HSE06 hybrid DFT gives θ-TaN (space group P-6m2) (-3.6% biaxial strain in the (10-10) plane) a strain energy of 82.04 meV per atom and an average of the two in-plane principal stresses (tension taken as positive) of -36.38 GPa.